With DFT (PBEsol), we obtain for the band of the symmetric C-H stretch of CH2 bonded to two C (one mode per cell) at the reacting site after the step Ru(chd)(CO)3 → Ru(chd)(CO)2* + CO (chd = 1,3-cyclohexadiene) on alpha-cristobalite SiO2 (101) surface carrying 4.9 × 10¹⁴ single silanols/cm² (1.6 nm² surface cell) (remark: not checked against measurements; the product may have lower forms) an IR intensity per cell with the field normal to the surface of 33 km/mol.